Simulation summary

With DD-PBE0 on HSE06 geometries, we obtain for Ru on Zn's site in wurtzite ZnO (P63mc) (charge +1, spin 5/2, about C3v symmetry, nucleus: O with 3 Zn at 2.02 Å and 1 Ru at 2.05 Å, 2.05 Å from the atom with the most spin, mean of 4 alike) an isotropic hyperfine parameter a for ¹⁷O of -16.0 MHz, a ¹⁷O anisotropic HFCC A_aniso (A∥ = A_iso + 2A_aniso) of -2.05 MHz, a ¹⁷O NQCC of -0.26 MHz and a Voronoi atomic spin population ρ of 0.272 electrons.